formula  functional  remark  result
the reaction MoO2(NH)Br* → MoO2(HBr)N* on Mo/N-terminated β-Mo2N(001)  harmonic transition-state theory on r2SCAN+rVV10//rev-vdW-DF2  the same calculation in rev-vdW-DF2 missed its lab check on barriers; the program warned about an electronic state; a reactant or product has no intact minimum  log10 k<sub>f</sub>(200 °C) in s⁻¹ -12.5; log10 k<sub>f</sub>(300 °C) in s⁻¹ -7.9; log10 k<sub>f</sub>(400 °C) in s⁻¹ -4.7
the reaction CH3NH* → CH3N* + H* on Si-terminated C49-TiSi2(021) (axes a < c < b)  harmonic transition-state theory on rev-vdW-DF2  this method missed its lab check on barriers  log10 k<sub>f</sub>(200 °C) in s⁻¹ 3.1; log10 k<sub>f</sub>(300 °C) in s⁻¹ 4.9; log10 k<sub>f</sub>(400 °C) in s⁻¹ 6.1; log₁₀(k_−1/s⁻¹), reverse step, per site with θ = 1 for each reacting adsorbate, T = 300 °C 4.0